According to r²SCAN+rVV10//rev-vdW-DF2, the reaction N2H4* → NH2NH* + H* on Ru(0001) precovered with 1.3 (EtCp) per nm² (1.59 nm² cell) (remark: not checked against measurements) has a reaction energy for separately adsorbed reactants and products of -0.84 eV.
At the r²SCAN+rVV10//rev-vdW-DF2 level, the reaction Mo(acac)* + H* → Mo* + Hacac* on Mo(110) (Hacac: acetylacetone (enol), acac: acetylacetonate) (remark: this method puts whole depositions too far uphill) shows a reaction energy for separately adsorbed reactants and products of 1.11 eV.